Simulation summary

Within r2SCAN meta-GGA, double perovskite Sr$_2$InOsO$_6$ is found to have a density of 7.29 g/cm³, an energy above competing phases of -38 meV/atom and a cohesive energy of 5.35 eV/atom.

Within r2SCAN meta-GGA, Lu(BF4)F2 (I-4) is found to have a density of 4.84 g/cm³, an energy above competing phases of 33 meV/atom and a cohesive energy of 5.66 eV/atom.

Within r2SCAN+D4, LuOBr (P4/nmm) is found to have a density of 7.59 g/cm³ and an energy above competing phases of 16 meV/atom.

Within r2SCAN+U, KCoIO$_6$ (C2/c) is found to have a density of 4.10 g/cm³ and an energy above competing phases of 18 meV/atom.

Within DFT (PBE), Sc$_2$Ir$_5$AlB$_2$ (P4/mbm) is found to have a density of 13.55 g/cm³, an energy above competing phases of -106 meV/atom, a cohesive energy of 7.00 eV/atom and a states at Fermi level of 0.14 per eV per atom.

Within r2SCAN meta-GGA, KBaCu$_2$Te$_4$ (I4mm) is found to have a density of 5.72 g/cm³, an energy above competing phases of 36 meV/atom, a cohesive energy of 3.28 eV/atom and a states at Fermi level of 0.25 per eV per atom.

Within r2SCAN meta-GGA, B$_2$O$_3$ (boric oxide) (Ccc2) is found to have a density of 2.04 g/cm³, an energy above competing phases of 45 meV/atom and a cohesive energy of 6.68 eV/atom. In experiments on B2O3 (amorphous), the density is 1812 kg/m³ (298 K). In experiments on B2O3 (phase not stated), the cohesive energy is 6.18 eV per atom.

Within r2SCAN meta-GGA, BaAgBi (P$\bar{6}$m2) is found to have a density of 7.41 g/cm³, a cohesive energy of 3.16 eV/atom and a states at Fermi level of 0.02 per eV per atom.

Within r2SCAN+rVV10, Mg$_3$MnTe$_4$ (Pnma) is found to have a density of 3.99 g/cm³ and a cohesive energy of 3.25 eV/atom.

Within r2SCAN+D3, AsCl$_5$ (arsenic(V) chloride) (I4$_1$/amd) is found to have a density of 2.35 g/cm³.

LaAgSn (P6$_3$mc) was studied in DFT (PBE), where its density equals 7.50 g/cm³, its energy above competing phases equals -64 meV/atom, its cohesive energy equals 3.97 eV/atom and its states at Fermi level equals 0.11 per eV per atom.

Within r2SCAN+rVV10, TlAl$_3$Te$_5$ (Cmc2$_1$) is found to have a density of 4.90 g/cm³, an energy above competing phases of 38 meV/atom and a cohesive energy of 3.40 eV/atom.

Within DFT (PBE), Be(HF2)F (P212121) is found to have a density of 1.50 g/cm³, an energy above competing phases of -12 meV/atom and a cohesive energy of 4.47 eV/atom.

Within r2SCAN meta-GGA, Nb$_3$Co$_2$Ga (Fd$\bar{3}$m) is found to have a density of 8.65 g/cm³, an energy above competing phases of 118 meV/atom, a cohesive energy of 5.41 eV/atom and a states at Fermi level of 0.79 per eV per atom.

Within DFT (PBE), ZrBr (zirconium(I) bromide) (R3m) is found to have a density of 5.11 g/cm³, a cohesive energy of 4.60 eV/atom and a states at Fermi level of 0.47 per eV per atom.

Within r2SCAN meta-GGA, Na$_2$TlGdO$_4$ (Fmmm) is found to have a density of 7.11 g/cm³, an energy above competing phases of 28 meV/atom and a cohesive energy of 4.51 eV/atom.